First-principles data

1. AgF₅Mg in #11: r2SCAN calculated Kane energy of the transition across the least direct gap 0.04 eV
2. As₈Ge₇Se₈Si in #43, gap: HSE06, wavelength: 589, thickness: 500: r²SCAN+rVV10 calculated Kane energy of the transition across the least direct gap 0.01 eV
3. Al₂SrTe₄ in #97: r²SCAN+rVV10 calculated Kane energy of the transition across the least direct gap 0.00 eV
4. KNaLuF5 in C2221, gap: HSE06, wavelength: 589, thickness: 500: r²SCAN+rVV10 calculated Kane energy of the transition across the least direct gap 0.44 eV
5. Rb2NiCl6 in Fm-3m: r²SCAN+rVV10 calculated Kane energy of the transition across the least direct gap 0.00 eV, calculated height of the onset of absorption above the band gap 0.65 eV
6. cotunnite-type S₂Th: r²SCAN+rVV10 calculated Kane energy of the transition across the least direct gap 0.00 eV
7. BaITe in #14: r²SCAN+rVV10 calculated Kane energy of the transition across the least direct gap 6.00 eV
8. IRaTe in #62: r²SCAN+rVV10 calculated Kane energy of the transition across the least direct gap 5.66 eV
9. CaIn₂S₄ in #164, gap: own, wavelength: 589, thickness: 500: r2SCAN calculated Kane energy of the transition across the least direct gap 0.62 eV
10. AsKZn in #194: r²SCAN+rVV10 calculated Kane energy of the transition across the least direct gap 8.52 eV
11. xenotime-type AsO₄Sc: r2SCAN calculated Kane energy of the transition across the least direct gap 0.00 eV
12. AuRb in #63: r²SCAN+rVV10 calculated Kane energy of the transition across the least direct gap 0.93 eV, calculated height of the onset of absorption above the band gap 0.04 eV